First-principles data

1. Pt3In [P63/mmc]: r2SCAN mean Bader basin volume (Pt) 17.4 Å³, mean Bader basin volume (In) 13.0 Å³
2. CrRh4 [I4/mmm]: r2SCAN mean Bader basin volume (Cr) 10.1 Å³, mean Bader basin volume (Rh) 14.5 Å³
3. zirconium (Zr) [Ibam]: r2SCAN mean Bader basin volume (Zr) 23.5 Å³
4. LaRu2As2 [I4/mmm]: r2SCAN mean Bader basin volume (La) 22.0 Å³, mean Bader basin volume (Ru) 17.7 Å³, mean Bader basin volume (As) 19.0 Å³
5. AgPdCrO4 [Imma]: r2SCAN+U mean Bader basin volume (Ag) 18.6 Å³, mean Bader basin volume (Pd) 11.9 Å³, mean Bader basin volume (Cr) 8.0 Å³, mean Bader basin volume (O) 11.2 Å³
6. Y2NiMnO6 [P21/c]: r2SCAN+U mean Bader basin volume (Y) 11.9 Å³, mean Bader basin volume (Ni) 8.3 Å³, mean Bader basin volume (Mn) 6.6 Å³, mean Bader basin volume (O) 11.6 Å³
7. Sc3Se4 [Cmmm]: r2SCAN mean Bader basin volume (Sc) 10.9 Å³, mean Bader basin volume (Se) 31.6 Å³
8. Cs3Li2PuBr9 [P-3m1]: r2SCAN+U mean Bader basin volume (Cs) 40.6 Å³, mean Bader basin volume (Li) 4.1 Å³, mean Bader basin volume (Pu) 19.0 Å³, mean Bader basin volume (Br) 41.6 Å³